First-principles data

PBEsol run on cubic Ta (tantalum metal) in Im-3m, substitutional Au on the Ta site at the 1/2⟨111⟩ edge dislocation, b = 1/2⟨111⟩, line direction ⟨112⟩, slip plane (110), defect spacing of 8.0 Å along the line finished: shortest bond length of Au at the dislocation core = 2.63 angstrom, net charge of Au at the dislocation core from Löwdin population analysis = 0.74 e, distance of the lowest-energy site from the dislocation core centre = 0.8 angstrom, percentage excess in Voronoi volume at its preferred site in the pristine core = -2.7 %
r2SCAN run on cubic GaAs (gallium(III) arsenide) in F-43m, Au_Ga at the Ga core of the 90° Shockley partial dislocation, Burgers vector 1/6⟨112⟩, line along ⟨110⟩, glide plane (111), core structure: glide set, with the double-period reconstruction, one defect per 16.0 Å of line finished: nearest-neighbour distance of Au in the bulk, charge state -1 = 2.49 angstrom, q_Löwdin(Au), bulk, defect charge -1 = 0.67 e, Hirshfeld moment on the Au atom in the bulk crystal (q = -1) = 0.20 μB